BaSiSr (Pnma, orthorhombic) was studied in r2SCAN meta-GGA, where its F_vib(50 K) equals 20 meV per atom, its F_vib(100 K) equals 12 meV per atom, its F_vib(200 K) equals -16 meV per atom, its F_vib(298 K) equals -56 meV per atom, its F_vib(600 K) equals -224 meV per atom and its F_vib(1000 K) equals -506 meV per atom.
AgInMg2S4 (I-42m, tetragonal) was studied in r2SCAN meta-GGA, where its F_vib(50 K) equals 38 meV per atom, its F_vib(100 K) equals 34 meV per atom, its F_vib(200 K) equals 16 meV per atom, its F_vib(298 K) equals -11 meV per atom, its F_vib(600 K) equals -138 meV per atom and its F_vib(1000 K) equals -364 meV per atom.
Within r2SCAN+rVV10, Au2SeS (Cm) is found to have a F_vib(50 K) of 29 meV per atom, a F_vib(100 K) of 22 meV per atom, a F_vib(200 K) of -3 meV per atom, a F_vib(298 K) of -38 meV per atom, a F_vib(600 K) of -189 meV per atom and a F_vib(1000 K) of -449 meV per atom.
Within r2SCAN+rVV10, Bi3FSr5 (I4/mcm, tetragonal) is found to have a F_vib(50 K) of 18 meV per atom, a F_vib(100 K) of 10 meV per atom, a F_vib(200 K) of -21 meV per atom, a F_vib(298 K) of -63 meV per atom, a F_vib(600 K) of -237 meV per atom and a F_vib(1000 K) of -528 meV per atom.
B3H8Na (Pmn21, orthorhombic) was studied in r2SCAN+rVV10, where its F_vib(50 K) equals 199 meV per atom, its F_vib(100 K) equals 198 meV per atom, its F_vib(200 K) equals 193 meV per atom, its F_vib(298 K) equals 184 meV per atom, its F_vib(600 K) equals 137 meV per atom and its F_vib(1000 K) equals 38 meV per atom.
Within r2SCAN+rVV10, CuH10C10P2O2I (C2) is found to have a F_vib(50 K) of 189 meV per atom, a F_vib(100 K) of 187 meV per atom, a F_vib(200 K) of 179 meV per atom, a F_vib(298 K) of 166 meV per atom, a F_vib(600 K) of 107 meV per atom and a F_vib(1000 K) of -11 meV per atom.
cubanite (CuFe2S3) (Pnma, orthorhombic) was studied in r2SCAN meta-GGA, where its F_vib(50 K) equals 40 meV per atom, its F_vib(100 K) equals 37 meV per atom, its F_vib(200 K) equals 21 meV per atom, its F_vib(298 K) equals -4 meV per atom, its F_vib(600 K) equals -124 meV per atom and its F_vib(1000 K) equals -341 meV per atom.
InSe4Sn2 (I-42d, tetragonal) was studied in r2SCAN+rVV10, where its F_vib(50 K) equals 19 meV per atom, its F_vib(100 K) equals 11 meV per atom, its F_vib(200 K) equals -18 meV per atom, its F_vib(298 K) equals -59 meV per atom, its F_vib(600 K) equals -230 meV per atom and its F_vib(1000 K) equals -515 meV per atom.
Er2Rh3Si (R-3m, rhombohedral) was studied in r2SCAN meta-GGA, where its F_vib(50 K) equals 28 meV per atom, its F_vib(100 K) equals 23 meV per atom, its F_vib(200 K) equals 1 meV per atom, its F_vib(298 K) equals -32 meV per atom, its F_vib(600 K) equals -176 meV per atom and its F_vib(1000 K) equals -427 meV per atom.
Within r2SCAN meta-GGA, GePtS (Pca21, orthorhombic) is found to have a F_vib(50 K) of 41 meV per atom, a F_vib(100 K) of 39 meV per atom, a F_vib(200 K) of 25 meV per atom, a F_vib(298 K) of 1 meV per atom, a F_vib(600 K) of -112 meV per atom and a F_vib(1000 K) of -321 meV per atom.
SiTe3Y (P-31m, trigonal) was studied in r2SCAN+rVV10, where its F_vib(50 K) equals 27 meV per atom, its F_vib(100 K) equals 21 meV per atom, its F_vib(200 K) equals -5 meV per atom, its F_vib(298 K) equals -41 meV per atom, its F_vib(600 K) equals -194 meV per atom and its F_vib(1000 K) equals -457 meV per atom.
Within r2SCAN meta-GGA, Ca2S4Zr (Pbam, orthorhombic) is found to have a F_vib(50 K) of 37 meV per atom, a F_vib(100 K) of 34 meV per atom, a F_vib(200 K) of 19 meV per atom, a F_vib(298 K) of -7 meV per atom, a F_vib(600 K) of -128 meV per atom and a F_vib(1000 K) of -347 meV per atom.
Within r2SCAN+U, CrIrF6 (R-3) is found to have a F_vib(50 K) of 61 meV per atom, a F_vib(100 K) of 60 meV per atom, a F_vib(200 K) of 50 meV per atom, a F_vib(298 K) of 33 meV per atom, a F_vib(600 K) of -58 meV per atom and a F_vib(1000 K) of -233 meV per atom.
Ag6F12Pd (R-3, rhombohedral) was studied in r2SCAN meta-GGA, where its F_vib(50 K) equals 35 meV per atom, its F_vib(100 K) equals 30 meV per atom, its F_vib(200 K) equals 10 meV per atom, its F_vib(298 K) equals -21 meV per atom, its F_vib(600 K) equals -156 meV per atom and its F_vib(1000 K) equals -394 meV per atom.
Dy4FNa5O16Si4 (I-4, tetragonal) was studied in r2SCAN meta-GGA, where its F_vib(50 K) equals 72 meV per atom, its F_vib(100 K) equals 70 meV per atom, its F_vib(200 K) equals 61 meV per atom, its F_vib(298 K) equals 43 meV per atom, its F_vib(600 K) equals -44 meV per atom and its F_vib(1000 K) equals -214 meV per atom.
Within r2SCAN meta-GGA, LiBiPd2O4 (P4/nmm) is found to have a F_vib(50 K) of 64 meV per atom, a F_vib(100 K) of 62 meV per atom, a F_vib(200 K) of 52 meV per atom, a F_vib(298 K) of 34 meV per atom, a F_vib(600 K) of -56 meV per atom and a F_vib(1000 K) of -231 meV per atom.
CaMnO6Sr3 (R-3c, rhombohedral) was studied in r2SCAN+U, where its F_vib(50 K) equals 56 meV per atom, its F_vib(100 K) equals 55 meV per atom, its F_vib(200 K) equals 45 meV per atom, its F_vib(298 K) equals 27 meV per atom, its F_vib(600 K) equals -66 meV per atom and its F_vib(1000 K) equals -247 meV per atom.
AgInS2 (R-3m, rhombohedral) was studied in r2SCAN meta-GGA, where its F_vib(50 K) equals 31 meV per atom, its F_vib(100 K) equals 25 meV per atom, its F_vib(200 K) equals 2 meV per atom, its F_vib(298 K) equals -31 meV per atom, its F_vib(600 K) equals -176 meV per atom and its F_vib(1000 K) equals -427 meV per atom.
Within r2SCAN+rVV10, CuGd2KSe4 (Cmcm, orthorhombic) is found to have a F_vib(50 K) of 22 meV per atom, a F_vib(100 K) of 17 meV per atom, a F_vib(200 K) of -8 meV per atom, a F_vib(298 K) of -44 meV per atom, a F_vib(600 K) of -199 meV per atom and a F_vib(1000 K) of -464 meV per atom.
GdSn6V6 (P6/mmm, hexagonal) was studied in r2SCAN meta-GGA, where its F_vib(50 K) equals 30 meV per atom, its F_vib(100 K) equals 26 meV per atom, its F_vib(200 K) equals 8 meV per atom, its F_vib(298 K) equals -22 meV per atom, its F_vib(600 K) equals -156 meV per atom and its F_vib(1000 K) equals -394 meV per atom.
Within r2SCAN+rVV10, Ag2SSnTe2 (Cmc21, orthorhombic) is found to have a F_vib(50 K) of 20 meV per atom, a F_vib(100 K) of 11 meV per atom, a F_vib(200 K) of -20 meV per atom, a F_vib(298 K) of -63 meV per atom, a F_vib(600 K) of -237 meV per atom and a F_vib(1000 K) of -527 meV per atom.
AlMg2N4Ta (Pmn21, orthorhombic) was studied in r2SCAN meta-GGA, where its F_vib(50 K) equals 82 meV per atom, its F_vib(100 K) equals 81 meV per atom, its F_vib(200 K) equals 75 meV per atom, its F_vib(298 K) equals 63 meV per atom, its F_vib(600 K) equals -6 meV per atom and its F_vib(1000 K) equals -151 meV per atom.
Al2S2Se2Sr (Cccm, orthorhombic) was studied in r2SCAN+rVV10, where its F_vib(50 K) equals 40 meV per atom, its F_vib(100 K) equals 37 meV per atom, its F_vib(200 K) equals 20 meV per atom, its F_vib(298 K) equals -7 meV per atom, its F_vib(600 K) equals -130 meV per atom and its F_vib(1000 K) equals -352 meV per atom.
Within r2SCAN meta-GGA, F3MgNa (Pnma, orthorhombic) is found to have a F_vib(50 K) of 52 meV per atom, a F_vib(100 K) of 51 meV per atom, a F_vib(200 K) of 40 meV per atom, a F_vib(298 K) of 21 meV per atom, a F_vib(600 K) of -76 meV per atom and a F_vib(1000 K) of -262 meV per atom.
Within r2SCAN+rVV10, Ba3P3Sn (P21/c, monoclinic) is found to have a F_vib(50 K) of 24 meV per atom, a F_vib(100 K) of 18 meV per atom, a F_vib(200 K) of -8 meV per atom, a F_vib(298 K) of -44 meV per atom, a F_vib(600 K) of -201 meV per atom and a F_vib(1000 K) of -468 meV per atom.
CoO3Rb2 (Cmce, orthorhombic) was studied in r2SCAN+U, where its F_vib(50 K) equals 47 meV per atom, its F_vib(100 K) equals 43 meV per atom, its F_vib(200 K) equals 25 meV per atom, its F_vib(298 K) equals -2 meV per atom, its F_vib(600 K) equals -125 meV per atom and its F_vib(1000 K) equals -344 meV per atom.
Ba3Lu4O9 (R3, rhombohedral) was studied in r2SCAN meta-GGA, where its F_vib(50 K) equals 47 meV per atom, its F_vib(100 K) equals 44 meV per atom, its F_vib(200 K) equals 28 meV per atom, its F_vib(298 K) equals 4 meV per atom, its F_vib(600 K) equals -111 meV per atom and its F_vib(1000 K) equals -321 meV per atom.
SrMoO3 (P21/m) was studied in r2SCAN+U, where its F_vib(50 K) equals 58 meV per atom, its F_vib(100 K) equals 56 meV per atom, its F_vib(200 K) equals 46 meV per atom, its F_vib(298 K) equals 27 meV per atom, its F_vib(600 K) equals -69 meV per atom and its F_vib(1000 K) equals -252 meV per atom.
Within r2SCAN meta-GGA, Ba3MgO9Pt2 (P-3m1, trigonal) is found to have a F_vib(50 K) of 52 meV per atom, a F_vib(100 K) of 50 meV per atom, a F_vib(200 K) of 37 meV per atom, a F_vib(298 K) of 15 meV per atom, a F_vib(600 K) of -89 meV per atom and a F_vib(1000 K) of -285 meV per atom.
BiMn2O5 (Pbam, orthorhombic) was studied in r2SCAN+U, where its F_vib(50 K) equals 66 meV per atom, its F_vib(100 K) equals 65 meV per atom, its F_vib(200 K) equals 56 meV per atom, its F_vib(298 K) equals 40 meV per atom, its F_vib(600 K) equals -45 meV per atom and its F_vib(1000 K) equals -213 meV per atom.
C3H5NS2 (P-1, triclinic) was studied in r2SCAN+rVV10, where its F_vib(50 K) equals 203 meV per atom, its F_vib(100 K) equals 201 meV per atom, its F_vib(200 K) equals 194 meV per atom, its F_vib(298 K) equals 182 meV per atom, its F_vib(600 K) equals 127 meV per atom and its F_vib(1000 K) equals 17 meV per atom.
Within r2SCAN+U, Ca2MoO4 (Pbca, orthorhombic) is found to have a F_vib(50 K) of 61 meV per atom, a F_vib(100 K) of 59 meV per atom, a F_vib(200 K) of 51 meV per atom, a F_vib(298 K) of 34 meV per atom, a F_vib(600 K) of -54 meV per atom and a F_vib(1000 K) of -227 meV per atom.